HSE06 run on lead cadmium oxide PbCd2O4 [#74] finished: net magnetic moment = 0.0 μB per atom
r2SCAN run on TbHBr2 [#194] (remark: 4f moments left out) finished: net magnetic moment = 0.0 μB per atom